{"compound": "α-quartz GeO2", "space_group": "P3_121, no. 152", "system": "migration of the S_{O}–V_{O} pair, path: the lowest for long-range travel along one line, charge +2", "method": "DFT-r2SCAN", "remark": "a rival form or path lies close; depends on the cell's size; not checked against measurements", "migration volume ΔVm = ∂Em/∂P [Å^3]": -8.7, "slope of migration energy vs. tensile biaxial strain in the (001) plane [meV/%]": -28, "smallest signed change in migration barrier per unit tensile strain over all orientations, uniaxial stress along [100] [meV/%]": -103, "highest change in migration barrier per unit tensile strain over all orientations, uniaxial stress along [100] [meV/%]": 63}